Simulation summary

Within DFT-r2SCAN, Fe5Ru4Si3 [Imm2] is found to have a density of states within about 0.4 eV of the Fermi level of 0.552 states/eV per atom, a spin polarisation near the Fermi level of -4.99 % and a largest spin moment on one atom of 3.075 μB. gold nickel phosphide (Au₅NiP) [P4/mmm] was studied in DFT-r2SCAN, where its energy of formation equals 0.20 eV per atom. MgCu2-type Al₂Pu was studied in WC (remark: not the ground state), where its net moment equals 1.83 μB per atom. Within r2SCAN+rVV10, Sn₃Nb₂SSe₉ [P3m1] (+3% (0001) biaxial strain) is found to have a density of states within about 0.4 eV of the Fermi level of 0.330 states/eV per atom, an energy relative to the unstrained cell of 18.73 meV/atom and a mean in-plane stress, positive in tension of 3.959 GPa. C16H4F6P2Te2 [P-1] was studied in HSE06+D3(BJ), where its energy of formation equals -0.20 eV per atom. Fe₅Pt₆Mn intermetallic [Cmmm] was studied in DFT-r2SCAN, where its volume equals 14.1 Å³ per atom. Within HSE03, FeIr₃ intermetallic [Pm-3m] is found to have a net moment of 1.02 μB per atom. niobium molybdenum chromium carbide (NbMoCr₃C₂) [Cm] ([001] axis strained uniaxially by -2%) was studied in DFT-PBEsol, where its calculated band gap equals 0.00 eV.